Computed values

DFT-PBEsol predicts that orthorhombic boron trisulfide (Cmc2₁) has a CBM effective mass of 0.50 m0.

HISS gives rhombohedral RbCd₂BO₃Cl₂ (R32) a hole effective mass (harmonic mean over directions) of 2.077 m0, a shear modulus (VRH average) of 9.87 GPa, a Hill-averaged Young's modulus of 26.14 GPa, an elastic constant C11 of 62.49 GPa, an elastic constant C12 of 23.82 GPa and an elastic constant C13 of 15.41 GPa.

rVV10 gives Sb2SSe2 (C2/m) a shear modulus (VRH average) of 16.32 GPa, a Hill-averaged Young's modulus of 40.98 GPa, a highest phonon frequency at q = 0 for the cell used in the calculation of 238.8 cm⁻¹ and a Poisson's ratio (Voigt–Reuss–Hill average) of 0.255.

MACE-MPA-0 (machine-learned potential) predicts that LaYSbTe (R3m) has a formation energy of -1.40 eV/atom.

DFT-r2SCAN predicts that tetragonal AgZnAsO₄ (I4̄) has a volume of 14.6 Å3/atom.

PET-MAD-S 1.6 (machine-learned potential) predicts that orthorhombic PbZn₃Se₂Te₂ (Amm2) (remark: without LO-TO splitting) has a maximum zone-center phonon frequency (no LO-TO splitting) of 213 cm⁻¹.

WC predicts that rhombohedral Sr₂PtRh₃ (R3̄m) (remark: doubtful: it includes the strain energy of another functional's geometry) has a formation energy of -0.46 eV/atom.

MS2 predicts that monoclinic PbBe₃TeSSe₂ (Cm) has a calculated lowest direct bandgap of 2.140 eV.

DFT-r2SCAN gives rhombohedral aluminium monoxycarbide (R3̄m) a formation energy of -1.49 eV/atom.

rVV10 predicts that trigonal HfPtTi₂S₈ (P3m1) has a shear modulus (VRH average) of 27.44 GPa, a Hill-averaged Young's modulus of 67.96 GPa, an elastic constant C11 of 144.4 GPa, an elastic constant C12 of 35.25 GPa, an elastic constant C13 of 15.56 GPa and an elastic constant C33 of 42.10 GPa.

r2SCAN+D3(BJ) predicts that rhombohedral ScIn₃AlN₅ (R3m) has a volume of 14.2 Å3/atom.

MS-B86bl gives monoclinic Hf₂ZrIr₆Pt₃ (C2/m) (-1.5% isotropic strain within the (001) plane) a D(E) averaged from about 0.4 eV below to about 0.4 eV above EF of 0.452 states/eV per atom, an energy difference ΔE with respect to the unstrained lattice of 15.01 meV atom⁻¹ and an average in-plane normal stress (+ tensile, − compressive) of -10.79 GPa.